Simulation summary

trigonal HfMn$_{2}$Pt$_{9}$ in #164 | HSE06 hybrid DFT | calculated bandgap: 0.00 eV
monoclinic Cu$_{2}$HgGeS$_{2}$Te$_{2}$ in #5, (010)-plane biaxial strain: -2% | r2SCAN meta-GGA | maximum distance from Te to its first-shell neighbors: 2.794 Å | strain along the (010) plane normal: 2.458 %
Co2PbGe2 in P-3m1 | HISS | average volume per atom: 15.6 Å³ per atom
trigonal Cu$_{2}$AgSn$_{2}$ in #164 | r²SCAN+D3(BJ) (remark: doubtful) | average DOS within approximately ±0.2 eV of the Fermi level: 0.375 states/eV per atom
Ca2AuBi in Fm-3m | DFT (PBEsol) | lowest zone-centre optic mode frequency (negative when imaginary): 35.17 cm-1
MgTlF$_{3}$ fluoroperovskite, 4 GPa | r2SCAN meta-GGA (remark: without LO-TO splitting) | highest optical phonon frequency at Γ: 439 cm-1
trigonal Pd$_{2}$In$_{3}$ in #164, +1.2% axial strain in the [0001] direction | r2SCAN meta-GGA (remark: doubtful: the k-mesh, or the interpolation on it, may be too coarse) | lattice parameter a: 4.531 Å | lattice parameter c: 5.641 Å | shortest bond length from In to its first coordination sphere: 2.752 Å [observed: unstrained Pd2In3 (D5_13 type, P-3m1): a = 4.53, c = 5.5 Å]
rhombohedral Hf$_{2}$Ti$_{3}$Rh in #166 | DFT (PBEsol) | ρ$_{0λ}$ within the basal plane: 14.70 10⁻¹⁶ Ω m² | ρλ along the c-axis: 12.47 10⁻¹⁶ Ω m² | polycrystalline Poisson's ratio ν (Hill average): 0.334 | polycrystalline longitudinal sound velocity: 4.707 km s⁻¹ | shear sound speed (polycrystalline): 2.350 km s⁻¹ | Debye temperature from elastic constants: 302.8 K
tetragonal Ba$_{3}$Ti$_{2}$S$_{6}$ in #139 | r2SCAN meta-GGA (remark: doubtful) | average volume per atom: 25.8 Å³ per atom
tetragonal RuPt in #123 | RPA@r²SCAN | mixing energy relative to Pt and Ru in the Fm$\bar{3}$m structure: 21.69 meV atom⁻¹
VHfCN in I-4m2, on the lattice of TiHfCN | HISS | average DOS within approximately ±0.2 eV of the Fermi level: 0.268 states/eV per atom
tetragonal Os$_{4}$Al$_{3}$Si in #123 | HISS | average volume per atom: 13.0 Å³ per atom
trigonal SrZnCdF$_{6}$ in #149, (0001)-plane biaxial strain: +1% | HSE06 hybrid DFT | average volume per atom: 15.7 Å³ per atom
cubic VNi$_{5}$ in #216 | HSE06 hybrid DFT | formation energy: 0.17 eV atom⁻¹
trigonal BeHg$_{3}$Te$_{4}$ in #156 | SevenNet-0 (machine-learned potential) | lowest zone-centre optic mode frequency (negative when imaginary): 14.62 cm-1
monoclinic Hg$_{2}$Zn$_{2}$Se$_{3}$Te in #8 | PET-OMAD-S (machine-learned potential) | lowest zone-centre optic mode frequency (negative when imaginary): 19.63 cm-1
orthorhombic SnGe$_{5}$C$_{2}$ in #35, 6 GPa | GFN1-xTB (tight binding) (remark: doubtful: it relaxed to a cell whose proportions differ from the given one's by over 8%) | average DOS within approximately ±0.2 eV of the Fermi level: 0.205 states/eV per atom
cubic Cs$_{2}$SiCl$_{6}$ in #225 | CAM-B3LYP | calculated minimum direct energy gap: 7.891 eV
tetragonal LuTiSn in #129 | MACE-MPA-0 (machine-learned potential) | formation energy: -0.50 eV atom⁻¹
Zn3Se2Te in Imm2, +3% biaxial strain in the (001) plane, other dimensions held | r2SCAN meta-GGA (remark: without LO-TO splitting) | highest optical phonon frequency at Γ: 193 cm-1
tetragonal Mg$_{2}$WAu$_{3}$ in #123 | MACE-MPA-0 (machine-learned potential) | G$_{Hill}$: 44.19 GPa | VRH Young's modulus: 118.4 GPa | C11: 173.8 GPa | C12: 90.99 GPa | C13: 108.3 GPa | C33: 143.0 GPa
tetragonal HfTiMoPt in #139 | DFT (PBEsol) | average DOS within approximately ±0.4 eV of the Fermi level: 0.676 states/eV per atom | G$_{Hill}$: 61.86 GPa | VRH Young's modulus: 167.6 GPa | highest phonon frequency at q = 0 for the cell used in the calculation: 274.6 cm-1 | energy relative to the composition-weighted average of Hf$_{2}$MoPt and Ti$_{2}$MoPt in their P4/mmm forms: 28.39 meV atom⁻¹ | polycrystalline Poisson's ratio ν (Hill average): 0.354
monoclinic Rb$_{2}$TlGaSe$_{6}$ in #8 | PET-OMat-S (machine-learned potential) (remark: doubtful: it relaxed to a cell whose proportions differ from the given one's by over 8%) | formation energy: -0.49 eV atom⁻¹
cubic HfCu$_{2}$Al in #225, at the lattice parameters of TiCu$_{2}$Al | DFT (PBEsol) | resistivity ρ at 300 K: 11.3 micro-ohm cm
trigonal LaMnSbO$_{6}$ in #149, (10$\bar{1}$0)-plane biaxial strain: -1% | MACE-MPA-0 (machine-learned potential) | average volume per atom: 13.3 Å³ per atom
tetragonal CdZn$_{3}$Te$_{4}$ in #115, (001)-plane biaxial strain: -0.8% | PBEsol+U | calculated bandgap: 1.20 eV
tetragonal Cs$_{3}$KTe$_{2}$ in #115 | DFT (PBEsol) (remark: without LO-TO splitting) | highest optical phonon frequency at Γ: 91 cm-1
BaSrPb in F-43m | DFT (PBEsol) | bulk modulus K: 22 GPa
rhombohedral PbGe$_{4}$SiN$_{8}$ in #160 | r2SCAN meta-GGA (remark: without LO-TO splitting) | highest optical phonon frequency at Γ: 822 cm-1
hexagonal MnPtGa | HSE06 hybrid DFT (remark: without LO-TO splitting) | highest optical phonon frequency at Γ: 254 cm-1
hexagonal Y$_{3}$LiAl$_{3}$Ge$_{2}$ in #189 | optB88-vdW | average DOS within approximately ±0.2 eV of the Fermi level: 0.404 states/eV per atom
orthorhombic Pb$_{2}$Nb$_{2}$O$_{7}$ in #36 | BEEF-vdW (remark: doubtful: it includes the strain energy of another functional's geometry) | formation energy: -2.24 eV atom⁻¹